1. clean (110) surface of tungsten in comparison with amorphous SiO$_{2}$ bearing 4.1 OH per square nanometer, initial uptake of trimethylaluminium after the inhibitor bis(dimethylamino)dimethylsilane (100 Pa; a layer with a one-molecule gap in each cell wherever it stays), precursor partial pressure 10 Pa: transition-state theory on rev-vdW-DF2//r²SCAN+rVV10 (no better than guessing on published processes) (remark: this method missed its lab check on sticking probabilities; first steps on ideal surfaces, not a film's selectivity; one patch of a glass that a learned potential made; the slab has a lower form; this approach missed its lab check on selectivity; uptake on SiO2 may be too high; uptake on W(110) may be too high) orders of magnitude by which uptake on W(110) is faster than on SiO$_{2}$ at 150 °C 1.8, orders of magnitude by which uptake on W(110) is faster than on SiO$_{2}$ at 250 °C 2.3